Computed values

Task: estimate the MACE-MPA-0 (machine-learned potential) result for Hf4Pd (I4/mmm).
Answer: frequency of the lowest Γ-point optical mode (negative values denote imaginary frequencies) 59.71 cm^-1

Task: estimate the PBEsol result for Cl1 H4 In1 Na2 O4 (P4/nmm, no. 129).
Answer: calculated smallest valence-to-conduction band gap at the same k-point 3.374 eV